First-principles data

Compound & Space group & Functional & Result \\
\hline
monoclinic HfFe$_2$Pd$_8$ & C2/m, No. 12 & r2SCAN meta-GGA & EFG tensor eigenvalue V$_{zz}$ for Hf -3.30 ×10²¹ V/m²; quadrupole asymmetry parameter for hafnium 0.65; size of the Hf NMR quadrupolar coupling C$_Q$ 269 MHz; highest-frequency Hf NQR line 55.0 MHz; EFG tensor eigenvalue V$_{zz}$ for Fe 1.34 ×10²¹ V/m²; quadrupole asymmetry parameter for iron 0.13 \\
rhombohedral RbIrF$_6$ & R$\bar{3}$m, No. 166 & r2SCAN meta-GGA & EFG tensor eigenvalue V$_{zz}$ for Rb 2.25 ×10²¹ V/m²; quadrupole asymmetry parameter for rubidium 0.00; size of the Rb NMR quadrupolar coupling C$_Q$ 7.25 MHz; highest-frequency Rb NQR line 3.62 MHz; EFG tensor eigenvalue V$_{zz}$ for F 17.1 ×10²¹ V/m²; quadrupole asymmetry parameter for fluorine 0.28 \\
TiPd4In3 & P4/mmm & r2SCAN meta-GGA & EFG tensor eigenvalue V$_{zz}$ for Ti 0.24 ×10²¹ V/m²; quadrupole asymmetry parameter for titanium 0.00; size of the Ti NMR quadrupolar coupling C$_Q$ 1.46 MHz; highest-frequency Ti NQR line 0.313 MHz; EFG tensor eigenvalue V$_{zz}$ for Pd -1.84 ×10²¹ V/m²; quadrupole asymmetry parameter for palladium 0.20 \\
monoclinic Tl$_3$BSe$_2$S & P2$_1$/m, No. 11 & r2SCAN+rVV10 & EFG tensor eigenvalue V$_{zz}$ for B 2.27 ×10²¹ V/m²; quadrupole asymmetry parameter for boron 0.27; size of the B NMR quadrupolar coupling C$_Q$ 2.23 MHz; highest-frequency B NQR line 1.13 MHz; EFG tensor eigenvalue V$_{zz}$ for Se 13.9 ×10²¹ V/m²; quadrupole asymmetry parameter for selenium 0.32 \\
monoclinic Zn$_2$NiV$_3$O$_8$ & C2, No. 5 & r2SCAN+U & EFG tensor eigenvalue V$_{zz}$ for Zn 1.27 ×10²¹ V/m²; quadrupole asymmetry parameter for zinc 0.29; size of the Zn NMR quadrupolar coupling C$_Q$ 3.74 MHz; highest-frequency Zn NQR line 1.10 MHz; EFG tensor eigenvalue V$_{zz}$ for Ni -1.16 ×10²¹ V/m²; quadrupole asymmetry parameter for nickel 0.19 \\
cubic Fr$_2$NaGaCl$_6$ & Fm$\bar{3}$m, No. 225 & r2SCAN+rVV10 & EFG tensor eigenvalue V$_{zz}$ for Fr 0.00 ×10²¹ V/m²; EFG tensor eigenvalue V$_{zz}$ for Na 0.00 ×10²¹ V/m²; EFG tensor eigenvalue V$_{zz}$ for Ga 0.00 ×10²¹ V/m²; EFG tensor eigenvalue V$_{zz}$ for Cl 14.0 ×10²¹ V/m²; quadrupole asymmetry parameter for chlorine 0.00; size of the Cl NMR quadrupolar coupling C$_Q$ 27.7 MHz \\
orthorhombic BaMgAg$_2$Zn & Imm2, No. 44 & r2SCAN meta-GGA & EFG tensor eigenvalue V$_{zz}$ for Ba 1.54 ×10²¹ V/m²; quadrupole asymmetry parameter for barium 0.19; size of the Ba NMR quadrupolar coupling C$_Q$ 8.81 MHz; highest-frequency Ba NQR line 4.43 MHz; EFG tensor eigenvalue V$_{zz}$ for Mg -0.58 ×10²¹ V/m²; quadrupole asymmetry parameter for magnesium 0.26 \\
monoclinic Al$_2$BiBO$_6$ & C2/c, No. 15 & r2SCAN meta-GGA & EFG tensor eigenvalue V$_{zz}$ for Bi -29.2 ×10²¹ V/m²; quadrupole asymmetry parameter for bismuth 0.60; size of the Bi NMR quadrupolar coupling C$_Q$ 298 MHz; highest-frequency Bi NQR line 48.1 MHz; EFG tensor eigenvalue V$_{zz}$ for Al 3.25 ×10²¹ V/m²; quadrupole asymmetry parameter for aluminum 0.29 \\
cubic Pd$_7$Ga & Fm$\bar{3}$m, No. 225 & r2SCAN meta-GGA & EFG tensor eigenvalue V$_{zz}$ for Ga 0.00 ×10²¹ V/m² \\
tetragonal InSnSe$_2$ & I4mm, No. 107 & r2SCAN+rVV10 & EFG tensor eigenvalue V$_{zz}$ for In -7.28 ×10²¹ V/m²; quadrupole asymmetry parameter for indium 0.00; size of the In NMR quadrupolar coupling C$_Q$ 136 MHz; highest-frequency In NQR line 22.6 MHz; EFG tensor eigenvalue V$_{zz}$ for Sn -14.1 ×10²¹ V/m²; quadrupole asymmetry parameter for tin 0.00 \\
Zr8O2N & P-3m1 & r2SCAN meta-GGA & EFG tensor eigenvalue V$_{zz}$ for O 3.98 ×10²¹ V/m²; quadrupole asymmetry parameter for oxygen 0.00; size of the O NMR quadrupolar coupling C$_Q$ 2.47 MHz; highest-frequency O NQR line 0.740 MHz; EFG tensor eigenvalue V$_{zz}$ for N -0.90 ×10²¹ V/m²; quadrupole asymmetry parameter for nitrogen 0.00 \\
Li3ErSb2 & P-3m1 & r2SCAN meta-GGA & EFG tensor eigenvalue V$_{zz}$ for Sb 0.40 ×10²¹ V/m²; quadrupole asymmetry parameter for antimony 0.00; size of the Sb NMR quadrupolar coupling C$_Q$ 5.31 MHz; highest-frequency Sb NQR line 1.59 MHz \\
SnIrO4 & Cmmm & r2SCAN meta-GGA & EFG tensor eigenvalue V$_{zz}$ for Sn -6.04 ×10²¹ V/m²; quadrupole asymmetry parameter for tin 0.53 \\
CsRb2PuCl5 & Immm & r2SCAN+U & EFG tensor eigenvalue V$_{zz}$ for Cs 3.17 ×10²¹ V/m²; quadrupole asymmetry parameter for cesium 0.70; size of the Cs NMR quadrupolar coupling C$_Q$ 0.263 MHz; highest-frequency Cs NQR line 0.053 MHz; EFG tensor eigenvalue V$_{zz}$ for Rb -3.09 ×10²¹ V/m²; quadrupole asymmetry parameter for rubidium 0.20 \\
monoclinic Sr$_2$InSbP & P2$_1$/m, No. 11 & r2SCAN+rVV10 & EFG tensor eigenvalue V$_{zz}$ for In -11.7 ×10²¹ V/m²; quadrupole asymmetry parameter for indium 0.47; size of the In NMR quadrupolar coupling C$_Q$ 218 MHz; highest-frequency In NQR line 35.6 MHz; EFG tensor eigenvalue V$_{zz}$ for Sb -17.6 ×10²¹ V/m²; quadrupole asymmetry parameter for antimony 0.06 \\
CdFe2I8 & C2/m & r2SCAN+U+rVV10 & EFG tensor eigenvalue V$_{zz}$ for Cd 2.34 ×10²¹ V/m²; quadrupole asymmetry parameter for cadmium 0.02; EFG tensor eigenvalue V$_{zz}$ for Fe -3.31 ×10²¹ V/m²; quadrupole asymmetry parameter for iron 0.56 \\
orthorhombic CsYZnTe$_2$Se & Cmcm, No. 63 & r2SCAN+rVV10 & EFG tensor eigenvalue V$_{zz}$ for Cs 5.66 ×10²¹ V/m²; quadrupole asymmetry parameter for cesium 0.01; size of the Cs NMR quadrupolar coupling C$_Q$ 0.470 MHz; highest-frequency Cs NQR line 0.101 MHz; EFG tensor eigenvalue V$_{zz}$ for Y 2.34 ×10²¹ V/m²; quadrupole asymmetry parameter for yttrium 0.60 \\
orthorhombic InGa$_2$Sn$_4$ & Cmmm, No. 65 & r2SCAN meta-GGA & EFG tensor eigenvalue V$_{zz}$ for In 12.3 ×10²¹ V/m²; quadrupole asymmetry parameter for indium 0.86; size of the In NMR quadrupolar coupling C$_Q$ 230 MHz; highest-frequency In NQR line 35.8 MHz; EFG tensor eigenvalue V$_{zz}$ for Ga 3.04 ×10²¹ V/m²; quadrupole asymmetry parameter for gallium 0.51 \\
rhombohedral CoSnF$_6$ & R$\bar{3}$, No. 148 & r2SCAN+U & EFG tensor eigenvalue V$_{zz}$ for Co 8.98 ×10²¹ V/m²; quadrupole asymmetry parameter for cobalt 0.00; size of the Co NMR quadrupolar coupling C$_Q$ 91.2 MHz; highest-frequency Co NQR line 19.6 MHz; EFG tensor eigenvalue V$_{zz}$ for Sn -0.72 ×10²¹ V/m²; quadrupole asymmetry parameter for tin 0.00 \\
tetragonal Ag$_4$Au$_5$Al & P4/mmm, No. 123 & r2SCAN meta-GGA & EFG tensor eigenvalue V$_{zz}$ for Al -0.15 ×10²¹ V/m²; quadrupole asymmetry parameter for aluminum 0.00; size of the Al NMR quadrupolar coupling C$_Q$ 0.529 MHz; highest-frequency Al NQR line 0.159 MHz \\
tetragonal Y$_2$Ni$_4$PtGe$_3$ & P$\bar{4}$m2, No. 115 & r2SCAN meta-GGA & EFG tensor eigenvalue V$_{zz}$ for Y -1.38 ×10²¹ V/m²; quadrupole asymmetry parameter for yttrium 0.84 \\
tetragonal Rb$_2$PbP$_4$O$_{12}$ & I$\bar{4}$, No. 82 & r2SCAN meta-GGA & EFG tensor eigenvalue V$_{zz}$ for P -8.04 ×10²¹ V/m²; quadrupole asymmetry parameter for phosphorus 0.61 \\
trigonal Li$_3$NdSb$_2$ & P$\bar{3}$m1, No. 164 & r2SCAN meta-GGA & EFG tensor eigenvalue V$_{zz}$ for Sb 1.00 ×10²¹ V/m²; quadrupole asymmetry parameter for antimony 0.00; size of the Sb NMR quadrupolar coupling C$_Q$ 13.1 MHz; highest-frequency Sb NQR line 3.92 MHz \\
tetragonal TiNi$_4$P$_2$ & P4$_2$/mnm, No. 136 & r2SCAN meta-GGA & EFG tensor eigenvalue V$_{zz}$ for Ti -2.71 ×10²¹ V/m²; quadrupole asymmetry parameter for titanium 0.61; size of the Ti NMR quadrupolar coupling C$_Q$ 16.2 MHz; highest-frequency Ti NQR line 3.33 MHz; EFG tensor eigenvalue V$_{zz}$ for Ni -2.78 ×10²¹ V/m²; quadrupole asymmetry parameter for nickel 0.54 \\